DFT results

| Crystal | Space group | Case | Method | Remark | γ_surf [J/m²] |
|---|---|---|---|---|---|
| Fe₄TmSi₂ (100) surface | P4₂/mnm | 6.9 Å thick layer | MACE-MPA-0 (machine-learned potential) | - | 2.14 |
| PdRhLaP₂ (100) surface | P4/nmm | 8.4 Å thick layer | HSE06 hybrid DFT | doubtful: it includes the strain energy of another functional's geometry | 1.28 |